- cubic CdSe(110) covered by zinc-blende ZnTe(110), lattice match 2: r2SCAN+rVV10 with HSE06 band edges (remark: this method missed its lab check) VBO (film relative to the substrate) 0.76 eV, CBO (film relative to the substrate) 1.41 eV [experiment: the interface of ZnTe with CdSe: valence band offset 0.7 eV (ZnTe's edge is the higher, derived from conduction offset and gaps), conduction band offset 1.35 eV (ZnTe's edge is the higher, film)]
- palmierite-type Ba3V2O8(01-12) covered by orthorhombic LaFeO3(001): r2SCAN+rVV10 with HSE06 band edges VBO (film relative to the substrate) 1.48 eV, CBO (film relative to the substrate) -0.20 eV
- loellingite FeAs2(010) covered by rhombohedral ZnPdF6(01-12): r2SCAN+rVV10 with HSE06 band edges VBO (film relative to the substrate) -2.41 eV, CBO (film relative to the substrate) 0.16 eV
- cubic PbS(100) covered by orthorhombic SrSnO3(010): r2SCAN+rVV10 with HSE06 band edges VBO (film relative to the substrate) -2.78 eV
- chalcopyrite AgAlTe2(110) covered by zinc-blende AlSb(110), lattice match 3: r2SCAN+rVV10 (remark: this method missed its lab check) VBO (film relative to the substrate) 0.40 eV, CBO (film relative to the substrate) 0.08 eV
- P42/nmc Zn3P2(001) on Pnnm RuP2(101): r2SCAN+rVV10 with HSE06 band edges VBO (film relative to the substrate) 0.17 eV, CBO (film relative to the substrate) 0.30 eV
- cubic PbS(111) covered by orthorhombic Y3TaO7(110): r2SCAN+rVV10 with HSE06 band edges VBO (film relative to the substrate) -2.92 eV
- rhombohedral YOF(0001) covered by hexagonal Li3P(0001): r2SCAN+rVV10 with HSE06 band edges VBO (film relative to the substrate) 4.06 eV, CBO (film relative to the substrate) -1.31 eV
- tetragonal Ca4As2O(001) covered by L-Mg2NF(001): r2SCAN+rVV10 with HSE06 band edges VBO (film relative to the substrate) -1.13 eV, CBO (film relative to the substrate) 0.69 eV
- Pnma BiF3(010) on Pn-3m SiC2N4(100): r2SCAN+rVV10 with HSE06 band edges VBO (film relative to the substrate) -2.12 eV
- orthorhombic Ca2Si(100) covered by orthorhombic Na2PtO2(001): r2SCAN+rVV10 with HSE06 band edges VBO (film relative to the substrate) -2.48 eV, CBO (film relative to the substrate) 0.03 eV
- rhombohedral LaCuO2(01-12) covered by pyrite-type RuSe2(100): r2SCAN+rVV10 with HSE06 band edges VBO (film relative to the substrate) 0.32 eV, CBO (film relative to the substrate) -2.27 eV
- cubic CaS(100) covered by tetragonal Pb2ZrTiO6(110) [perovskite (100)]: r2SCAN+rVV10 with HSE06 band edges VBO (film relative to the substrate) -1.02 eV
- I-42d ZnSiAs2(110) on P-4m2 Ga2AsP(112) [zincblende (110)], fit 2: r2SCAN+rVV10 (remark: not checked against measurements) VBO (film relative to the substrate) 0.07 eV, CBO (film relative to the substrate) 0.01 eV
- tetragonal AgAlSe2(101) covered by tetragonal AgGaSe2(101): r2SCAN+rVV10 with HSE06 band edges (remark: not checked against measurements) VBO (film relative to the substrate) 0.31 eV, CBO (film relative to the substrate) -0.61 eV
- cubic Lu2O3(110) covered by rhombohedral RbErO2(10-14): r2SCAN+rVV10 with HSE06 band edges (remark: 4f levels left out) VBO (film relative to the substrate) 0.56 eV, CBO (film relative to the substrate) -0.06 eV